Computed values

* the gas-phase reaction CoF2 → CoF + F: a collision-limit estimate on ωB97M-V//PBE0-D3(BJ) (remark: not checked against measurements; spin-contaminated) log10 of an upper bound on the high-pressure rate constant in s⁻¹ at 200 °C -40.6, log10 of an upper bound on the high-pressure rate constant in s⁻¹ at 300 °C -30.6, log10 of an upper bound on the high-pressure rate constant in s⁻¹ at 400 °C -23.6
* gas-phase reaction GeCl2(PH3) → GeCl2 + PH3: a collision-limit estimate on r²SCAN-D4//PBE0-D3(BJ) (remark: not checked against measurements) log10 of an upper bound on the high-pressure rate constant in s⁻¹ at 200 °C 11.9, log10 of an upper bound on the high-pressure rate constant in s⁻¹ at 300 °C 12.7
* gas-phase reaction CaI2 → CaI + I: a collision-limit estimate on ωB97M-V//PBE0-D3(BJ) (remark: not checked against measurements) log10 of an upper bound on the high-pressure rate constant in s⁻¹ at 200 °C -22.7, log10 of an upper bound on the high-pressure rate constant in s⁻¹ at 300 °C -15.9, log10 of an upper bound on the high-pressure rate constant in s⁻¹ at 400 °C -11.1
* gas-phase reaction GaF → Ga + F: a collision-limit estimate on PBE0-D3(BJ) (remark: not checked against measurements) log10 of an upper bound on the high-pressure rate constant in s⁻¹ at 200 °C -47.2, log10 of an upper bound on the high-pressure rate constant in s⁻¹ at 300 °C -36.3, log10 of an upper bound on the high-pressure rate constant in s⁻¹ at 400 °C -28.6
* gas-phase reaction AlH2I → AlHI + H: a collision-limit estimate on ωB97M(2)//PBE0-D3(BJ) (remark: not checked against measurements) log10 of an upper bound on the high-pressure rate constant in s⁻¹ at 200 °C -21.4, log10 of an upper bound on the high-pressure rate constant in s⁻¹ at 300 °C -14.7, log10 of an upper bound on the high-pressure rate constant in s⁻¹ at 400 °C -10.0
* gas-phase reaction SiF3(StBu) → SiF3 + StBu: a collision-limit estimate on CCSD(T)//PBE0-D3(BJ) (remark: not checked against measurements) log10 of an upper bound on the high-pressure rate constant in s⁻¹ at 200 °C -24.2, log10 of an upper bound on the high-pressure rate constant in s⁻¹ at 300 °C -16.6, log10 of an upper bound on the high-pressure rate constant in s⁻¹ at 400 °C -11.2
* gas-phase reaction AlMeCl2(OMe2) → AlMeCl2 + Me2O: a collision-limit estimate on PBE0-D3(BJ) (remark: not checked against measurements) log10 of an upper bound on the high-pressure rate constant in s⁻¹ at 200 °C 5.8, log10 of an upper bound on the high-pressure rate constant in s⁻¹ at 300 °C 7.9, log10 of an upper bound on the high-pressure rate constant in s⁻¹ at 400 °C 9.3
* gas-phase reaction SnCl3(OEt) → SnCl3 + OEt: a collision-limit estimate on PBE0-D3(BJ) (remark: not checked against measurements) log10 of an upper bound on the high-pressure rate constant in s⁻¹ at 200 °C -11.2, log10 of an upper bound on the high-pressure rate constant in s⁻¹ at 300 °C -5.8, log10 of an upper bound on the high-pressure rate constant in s⁻¹ at 400 °C -2.0
* gas-phase reaction MgCp(OiPr) → MgCp + OiPr: a collision-limit estimate on ωB97M-V//PBE0-D3(BJ) (remark: not checked against measurements) log10 of an upper bound on the high-pressure rate constant in s⁻¹ at 200 °C -27.1, log10 of an upper bound on the high-pressure rate constant in s⁻¹ at 300 °C -19.2, log10 of an upper bound on the high-pressure rate constant in s⁻¹ at 400 °C -13.7
* the gas-phase reaction WBr3 → WBr2 + Br: a collision-limit estimate on ωB97M-V//PBE0-D3(BJ) (remark: not checked against measurements; a ground state's spin is unsure) log10 of an upper bound on the high-pressure rate constant in s⁻¹ at 200 °C -22.1, log10 of an upper bound on the high-pressure rate constant in s⁻¹ at 300 °C -15.2, log10 of an upper bound on the high-pressure rate constant in s⁻¹ at 400 °C -10.4
* gas-phase reaction ScCl3(PH3) → ScCl3 + PH3: a collision-limit estimate on CCSD(T)//PBE0-D3(BJ) (remark: not checked against measurements) log10 of an upper bound on the high-pressure rate constant in s⁻¹ at 200 °C 6.7, log10 of an upper bound on the high-pressure rate constant in s⁻¹ at 300 °C 8.5, log10 of an upper bound on the high-pressure rate constant in s⁻¹ at 400 °C 9.8
* gas-phase reaction Zr(MeCp)F3 → Zr(MeCp)F2 + F: a collision-limit estimate on r²SCAN-D4//PBE0-D3(BJ) (remark: not checked against measurements) log10 of an upper bound on the high-pressure rate constant in s⁻¹ at 200 °C -51.8, log10 of an upper bound on the high-pressure rate constant in s⁻¹ at 300 °C -39.7, log10 of an upper bound on the high-pressure rate constant in s⁻¹ at 400 °C -31.3
* gas-phase reaction SiBr(NMe2)3 → SiBr(NMe2)2 + NMe2: a collision-limit estimate on ωB97M-V//PBE0-D3(BJ) (remark: not checked against measurements) log10 of an upper bound on the high-pressure rate constant in s⁻¹ at 200 °C -25.5, log10 of an upper bound on the high-pressure rate constant in s⁻¹ at 300 °C -17.6, log10 of an upper bound on the high-pressure rate constant in s⁻¹ at 400 °C -12.0
* gas-phase reaction Sb(nPr)Cl2 → SbCl2 + nPr: a collision-limit estimate on PBE0-D3(BJ) (remark: not checked against measurements) log10 of an upper bound on the high-pressure rate constant in s⁻¹ at 200 °C -5.8, log10 of an upper bound on the high-pressure rate constant in s⁻¹ at 300 °C -1.3, log10 of an upper bound on the high-pressure rate constant in s⁻¹ at 400 °C 1.8
* gas-phase reaction [LaMe3]2 → 2 LaMe3: a collision-limit estimate on ωB97M-V//PBE0-D3(BJ) (remark: not checked against measurements) log10 of an upper bound on the high-pressure rate constant in s⁻¹ at 200 °C -6.0, log10 of an upper bound on the high-pressure rate constant in s⁻¹ at 300 °C -1.7, log10 of an upper bound on the high-pressure rate constant in s⁻¹ at 400 °C 1.4
* gas-phase reaction Pb(NEt2)4 → Pb(NEt2)3 + NEt2: a collision-limit estimate on ωB97M-V//PBE0-D3(BJ) (remark: not checked against measurements) log10 of an upper bound on the high-pressure rate constant in s⁻¹ at 200 °C 7.3, log10 of an upper bound on the high-pressure rate constant in s⁻¹ at 300 °C 9.7, log10 of an upper bound on the high-pressure rate constant in s⁻¹ at 400 °C 11.4
* gas-phase reaction Ti(allyl)Cl3 → TiCl3 + allyl: a collision-limit estimate on PBE0-D3(BJ) (remark: not checked against measurements) log10 of an upper bound on the high-pressure rate constant in s⁻¹ at 200 °C 0.5, log10 of an upper bound on the high-pressure rate constant in s⁻¹ at 300 °C 3.6, log10 of an upper bound on the high-pressure rate constant in s⁻¹ at 400 °C 5.8
* gas-phase reaction Cu(hfac)2 → Cu(hfac) + hfac, hfac: hexafluoroacetylacetonato: a collision-limit estimate on r²SCAN-D4//PBE0-D3(BJ) (remark: not checked against measurements) log10 of an upper bound on the high-pressure rate constant in s⁻¹ at 200 °C -17.0, log10 of an upper bound on the high-pressure rate constant in s⁻¹ at 300 °C -10.3, log10 of an upper bound on the high-pressure rate constant in s⁻¹ at 400 °C -5.5
* gas-phase reaction YCp3(SMe2) → YCp3 + Me2S: a collision-limit estimate on PBE0-D3(BJ) (remark: not checked against measurements) log10 of an upper bound on the high-pressure rate constant in s⁻¹ at 200 °C 11.1, log10 of an upper bound on the high-pressure rate constant in s⁻¹ at 300 °C 12.3, log10 of an upper bound on the high-pressure rate constant in s⁻¹ at 400 °C 13.1
* the gas-phase reaction PbH4 → PbH3 + H: a collision-limit estimate on r²SCAN-D4//PBE0-D3(BJ) (remark: not checked against measurements) log10 of an upper bound on the high-pressure rate constant in s⁻¹ at 200 °C -12.4, log10 of an upper bound on the high-pressure rate constant in s⁻¹ at 300 °C -7.2, log10 of an upper bound on the high-pressure rate constant in s⁻¹ at 400 °C -3.6
* gas-phase reaction Al(SiMe3)Cl2 → AlCl2 + SiMe3: a collision-limit estimate on ωB97M-V//PBE0-D3(BJ) (remark: not checked against measurements) log10 of an upper bound on the high-pressure rate constant in s⁻¹ at 200 °C -15.5, log10 of an upper bound on the high-pressure rate constant in s⁻¹ at 300 °C -9.6, log10 of an upper bound on the high-pressure rate constant in s⁻¹ at 400 °C -5.4
* gas-phase reaction [InH2(OH)]2 → 2 InH2(OH): a collision-limit estimate on ωB97M(2)//PBE0-D3(BJ) (remark: not checked against measurements) log10 of an upper bound on the high-pressure rate constant in s⁻¹ at 200 °C -3.6, log10 of an upper bound on the high-pressure rate constant in s⁻¹ at 300 °C 0.2, log10 of an upper bound on the high-pressure rate constant in s⁻¹ at 400 °C 2.9
* gas-phase reaction [BaEt2]2 → 2 BaEt2: a collision-limit estimate on ωB97M-V//PBE0-D3(BJ) (remark: not checked against measurements) log10 of an upper bound on the high-pressure rate constant in s⁻¹ at 200 °C -3.7, log10 of an upper bound on the high-pressure rate constant in s⁻¹ at 300 °C 0.4, log10 of an upper bound on the high-pressure rate constant in s⁻¹ at 400 °C 3.2
* gas-phase reaction AlMeCl2(PMe3) → AlMeCl2 + PMe3: a collision-limit estimate on r²SCAN-D4//PBE0-D3(BJ) (remark: not checked against measurements) log10 of an upper bound on the high-pressure rate constant in s⁻¹ at 200 °C 3.7, log10 of an upper bound on the high-pressure rate constant in s⁻¹ at 300 °C 6.3, log10 of an upper bound on the high-pressure rate constant in s⁻¹ at 400 °C 8.0